amorphous InGaZnO4, Ga atom (bonded to 5 O; 3.53 Å from the defect) at interstitial H (charge -1; as H on metal; nearest metals Zn at 1.6 Å, In at 2.1 Å, Zn at 2.8 Å, In at 3.0 Å and Ga at 3.3 Å); HSE06 on r²SCAN geometries (remark: such values missed their lab check; a learned potential made the glass; usually not the lowest form at this charge); ⁷¹Ga quadrupole coupling constant (C_Q): 12.0 MHz
bare Ru(0001) surface, reaction HfCp(OMe)3 → Hf(C5H5)(OMe)2* + OMe* (HfCp(OMe)3 = (cyclopentadienyl)trimethoxohafnium) at a full inhibitor layer of bis(dimethylamino)dimethylsilane (bound by SiMe2(NMe2)2 → SiC6H17N2* + ½ H2; 1.9 per nm²), surface cell area 1.57 nm², p = 10 Pa; transition-state theory on optB88-vdW//r²SCAN+rVV10 (remark: not checked against measurements; the inhibitors move aside, over an unknown barrier; the product can fall back, so it assumes a further step that takes 1 s; with estimated vibrations); base-10 logarithm of the per-site net rate in s⁻¹ at 150 °C, assuming no competing reactions: -29.0; base-10 logarithm of the per-site net rate in s⁻¹ at 250 °C, assuming no competing reactions: -27.2; base-10 logarithm of the per-site net rate in s⁻¹ at 350 °C, assuming no competing reactions: -26.0
α-quartz silicon dioxide, oxygen–oxygen complex (O_i–O_i), lowest-energy configuration for each charge state; DFT (r2SCAN) (remark: not checked against measurements); ΔV_rel (q = -2, E_F = E_V): 35.9 Å^3; relaxation volume for q = -2, E_F at the CBM: 6.1 Å^3; strain derivative of the defect formation energy, dE_f/dε, for biaxial tension in the (001) plane, q = -2, E_F at the VBM: -168 meV/%; rate of change of the formation energy with uniaxial-stress tensile strain along [100], q = -2, Fermi energy at the valence band edge, lowest value over orientations: -110 meV/%; upper limit over orientations of the formation energy vs. tensile strain slope, uniaxial stress along [100], charge -2, Fermi energy at the valence band edge: -43 meV/%
aminated monoclinic HfO2(001), with 3.8 bridging NH2 and 3.8 bridging OH per nm², surface Hf atom (bonded to 5 O and N, and to O of the adsorbate; 1.2 Å below the adsorbate-free surface's top heavy atom) beside the adsorbed product of the step N-H* + MoO2Cl2 → N-MoO2Cl* + HCl, coverage 0.95 per nm²; r²SCAN+rVV10 (remark: the surface is metastable, as it has a lower form; the product may have lower forms); min. Hf-O bond distance: 1.97 Å; longest Hf–O bond: 2.24 Å; Hf-N bond distance: 2.19 Å; distance from surface Hf to the bonded O atom of the adsorbate: 2.21 Å
Si-terminated hexagonal MoSi2(10-11) with adsorbed MoBr4; detailed balance with unit sticking on optB88-vdW//rev-vdW-DF2 (remark: the same calculation in rev-vdW-DF2 missed its lab check on binding energies; the surface itself rearranges); log10 of the thermal desorption rate constant k_des in s⁻¹ at 200 °C: -13.6; log10 of the thermal desorption rate constant k_des in s⁻¹ at 300 °C: -8.0; log10 of the thermal desorption rate constant k_des in s⁻¹ at 400 °C: -4.1
bare Mo(110) surface, one impact of a neutral 5 eV H atom, normal incidence, aimed 0.1 Å from the topmost Mo atom, impact parameters 0.10 Å to top-layer Mo and 1.47 Å to Mo lying 2.1 Å below the top, slab temperature 0 K, at maximum force on the projectile; PBEsol on r²SCAN geometries (remark: not checked against measurements; one trajectory, not a mean; leaves out the loss to the electrons, which may be larger); potential energy relative to the slab at rest and the projectile at infinity: 4.86 eV
SiF2 on the 2×1 reconstructed Si(100) surface terminated by one H per dimer atom, coverage 0.85 per nm², reacted: its Si on 2 Si, inserted into a surface bond, and in the surface 1 Si-Si bond opened; ωB97M-V//r²SCAN+rVV10 (remark: not checked against measurements; other products may be lower); reaction energy for chemisorption from the gas, with reaction at the surface (negative = exothermic): -1.59 eV
gaseous TaCl4(O2CH)⁻, doublet, anion of: tetrachloro(formato)tantalum; ωB97X-D3(BJ); vibrational zero-point energy: 0.786 eV